interstitial O near the interface of Al2O3 on GaN(0001), 3.8 Å into the amorphous Al2O3 from interface 1, the Ga face, (0001), of GaN against Al2O3, bonded to 2 Al + 1 O at charge 0, bonded to 3 Al at charge -2, Fermi level at the VBM of GaN, against O2 molecules | HSE06 (remark: one site in one model; not checked against measurements) | formation energy of the defect with charge q = 0: 0.64 eV | formation energy of the defect with charge q = -1: 1.99 eV | formation energy of the defect with charge q = -2: 2.88 eV
interstitial O near the GeO2/Ge(001) interface, 1.2 Å into the Ge from interface 1, bonded to 2 Ge at charge 0, bonded to 2 Ge at charge -2, Fermi level at the VBM of Ge, against O2 molecules | HISS (remark: one site in one model; its rebonding leaves an atom further out short of a bond; its depth differs with its charge; not checked against measurements) | formation energy of the defect with charge q = -1: -0.23 eV
interstitial C near the interface of nitrided SiO2 on 4H-SiC(11-20), 0.9 Å into the amorphous SiO2 from interface 2, bonded to 1 N at charge +2, bonded to 1 H + 1 O + 2 Si at charge -2, Fermi level at the VBM of 4H-SiC, against graphite | HSE06 (remark: one site in one model; includes a wider rearrangement of the stack; the defect moves or rebonds away from this site; not checked against measurements) | formation energy of the defect with charge q = -2: 11.02 eV
H adatom on Co/Si-terminated CoSi(100) pre-dosed with CH2CHCH2 at 3.4 nm⁻², 1.17 nm² cell | RPBE//rev-vdW-DF2 (remark: the same calculation in rev-vdW-DF2 missed its lab check on clean surfaces) | E_f [reference species: H2(g)]: -0.01 eV | ΔΔE_ads vs. clean surface (positive = weaker binding): 0.10 eV
Cu(CH3N(CH3)CH2C(CH3)O) adsorbed on Al/Cu-terminated η2-CuAl(001) (axes b < c < a) | optB88-vdW//rev-vdW-DF2 (remark: the same calculation in rev-vdW-DF2 missed its lab check) | formation energy with Cu(s), CH4(g), H2O(g), NH3(g) and H2(g) as reference species: 3.03 eV
CH2 on PF3-precovered Ir(111) (2.9 PF3/nm²), 1.03 nm² cell | optB88-vdW//rev-vdW-DF2 (remark: the same calculation in rev-vdW-DF2 missed its lab check on clean surfaces; an adsorbed state may be short-lived) | formation energy w.r.t. CH4(g) + H2(g): 0.64 eV | ΔΔE_ads vs. clean surface (positive = weaker binding): -0.05 eV
CH2CH2I on CO-precovered Mo(110) (10.7 CO/nm²), 1.12 nm² cell | RPBE//rev-vdW-DF2 (remark: the same calculation in rev-vdW-DF2 missed its lab check on clean surfaces) | ΔE_form with CH4, HI and H2 gases as the energy reference: 4.89 eV
AlH2* on Al-terminated Ni2Al3(10-11) | RPBE//rev-vdW-DF2 (remark: the same calculation in rev-vdW-DF2 missed its lab check) | ΔEf vs. Al(s) and H2(g): -0.32 eV
CH3CHI adsorbed on the MeCp-precovered Ru(0001) surface (1.9 MeCp/nm²), 1.59 nm² cell | RPBE//rev-vdW-DF2 (remark: the same calculation in rev-vdW-DF2 missed its lab check on clean surfaces; an adsorbed state may be short-lived) | ΔE_form with CH4, HI and H2 gases as the energy reference: 3.39 eV
interstitial-type N defect near the boundary of non-crystalline SiO2 on non-crystalline InGaZnO4, 1.8 Å into the amorphous InGaZnO4 from interface 2, bonded to 1 Ga + 2 O at charge +3, bonded to 1 In + 1 O + 1 Si + 1 Zn at charge -1, Fermi level at the VBM of amorphous InGaZnO4, against N2 molecules | HISS (remark: one site in one model; not checked against measurements) | formation energy of the defect with charge q = +1: 0.79 eV | formation energy of the defect with charge q = 0: 3.16 eV
adsorbed SiH on Pt(111) | r2SCAN+rVV10//rev-vdW-DF2 (remark: the same calculation in rev-vdW-DF2 missed its lab check) | formation energy w.r.t. SiH4(g) + H2(g): -2.57 eV
near-interfacial C_i defect in the Al2O3-on-4H-SiC(0001) structure, 1.1 Å into the amorphous Al2O3 from interface 1, the Si face, (0001), of 4H-SiC against Al2O3, bonded to 1 Al + 2 O at charge +2, bonded to 3 Al + 1 O at charge -2, Fermi level at the VBM of 4H-SiC, against graphite | HSE06 (remark: one site in one model; its depth differs with its charge; not checked against measurements) | formation energy of the defect with charge q = -1: 6.84 eV
CCHCHC adsorbate on the Si termination of hexagonal MoSi2(10-11) | RPBE//rev-vdW-DF2 (remark: the same calculation in rev-vdW-DF2 missed its lab check) | formation energy w.r.t. CH4(g) + H2(g): 6.31 eV
V_Si close to the interface between pseudomorphic Ge and Si(001), 3.4 Å into the Si from interface 1, at a site bonded to 4 Si, Fermi level at the VBM of Ge, against Si | HSE06 (remark: one site in one model; a nearby site is lower; a lower state of another sort isn't counted; the defect moves or rebonds away from this site; not checked against measurements) | formation energy of the defect with charge q = -1: 3.83 eV
AlH(acac) adsorbed on Al/Cu-terminated θ-CuAl2(101), acac: acetylacetonate | RPBE//rev-vdW-DF2 (remark: the same calculation in rev-vdW-DF2 missed its lab check) | ΔE_form (ref. Al(s), CH4(g), H2O(g), H2(g)): 5.08 eV
CN adsorbed on Al/Co-terminated CoAl(110) precovered with 6.6 AlCl per nm², 0.91 nm² cell | optB88-vdW//rev-vdW-DF2 (remark: the same calculation in rev-vdW-DF2 missed its lab check on clean surfaces; an adsorbed state may be short-lived) | ΔE_form with CH4, NH3 and H2 gases as the energy reference: 1.81 eV | ΔΔE_ads vs. clean surface (positive = weaker binding): 0.23 eV
La on Hf's site near the interface of monoclinic HfO2(001) on amorphous SiO2, 0.9 Å into the monoclinic HfO2 from interface 2, at a site bonded to 7 O, Fermi level at the VBM of monoclinic HfO2, against double hcp La and hcp Hf | r²SCAN (remark: one site in one model; not checked against measurements) | formation energy of the defect with charge q = +1: 1.99 eV | formation energy of the defect with charge q = 0: 2.56 eV | formation energy of the defect with charge q = -1: 3.36 eV
NiCp adsorbed on Ni/Si-terminated NiSi(111) precovered with 10.4 O per nm², 1.16 nm² cell | RPBE//rev-vdW-DF2 (remark: the same calculation in rev-vdW-DF2 missed its lab check on clean surfaces; the layer has a lower arrangement that the search missed; the search may have missed a lower arrangement of the layer; may include a further rebuilding of the surface) | energy of formation from Ni(s), CH4(g) and H2(g): 6.58 eV | ΔΔE_ads vs. clean surface (positive = weaker binding): 1.22 eV
interstitial Cl in amorphous In-Zn-O with an In/Zn atomic ratio of 2/1, at a site where it rests at charge -1 as a chloride ion, with Cl bonded to Zn at 2.32 Å, Zn at 2.35 Å, In at 2.60 Å, Fermi level at the conduction band minimum, against ½Cl2 | HSE06 (remark: a learned potential made the glass; not checked against measurements; one site in one model; includes a lasting rearrangement of the glass) | formation energy at charge -1: -0.24 eV
O vacancy near the a-Al2O3/ZnO(11-20) interface, 5.3 Å into the amorphous Al2O3 from interface 1, at a site bonded to 3 Al, Fermi level at the VBM of ZnO, against O2 molecules | HISS (remark: one site in one model; not converged with the cell's size; not checked against measurements) | formation energy of the defect with charge q = +1: 3.24 eV
adsorbed OH on tetragonal WSi2(112) (Si termination, 14.5 O/nm² preadsorbed), 1.24 nm² cell | RPBE//rev-vdW-DF2 (remark: the same calculation in rev-vdW-DF2 missed its lab check on clean surfaces; the surface itself rearranges; the layer rearranges into a higher form than its reference, and a lower one may exist; the layer has a lower arrangement that the search missed; may include a further rebuilding of the surface) | formation energy w.r.t. H2O(g) + H2(g): -1.36 eV | ΔΔE_ads vs. clean surface (positive = weaker binding): -0.22 eV
interstitial O in amorphous In-Ga-Zn oxide (In:Ga:Zn = 2:1:2), at a site where it rests at charge 0 as a peroxide ion, with O bonded to Ga at 1.88 Å, In at 2.24 Å, and O bonded to In at 2.19 Å, In at 2.24 Å, Fermi level at the conduction band minimum, against ½O2 | HSE06 (relaxed in HSE06) (remark: a learned potential made the glass; not checked against measurements, and a related check on crystals missed; one site in one model; includes a lasting rearrangement of the glass) | formation energy at charge -2: -0.73 eV
CHCHCCCH/CoSi2(110) with mixed Co/Si termination | optB88-vdW//rev-vdW-DF2 (remark: the same calculation in rev-vdW-DF2 missed its lab check; the surface itself rearranges) | formation energy w.r.t. CH4(g) + H2(g): 5.93 eV
N on the O site near the interface of SiO2 on Si3N4, 1.4 Å into the amorphous SiO2 from interface 2, at a site bonded to 2 Si, Fermi level at the VBM of amorphous Si3N4, against N2 molecules and O2 molecules | HSE06 (remark: one site in one model; not checked against measurements) | formation energy of the defect with charge q = +1: 4.84 eV | formation energy of the defect with charge q = 0: 5.05 eV | formation energy of the defect with charge q = -1: 6.29 eV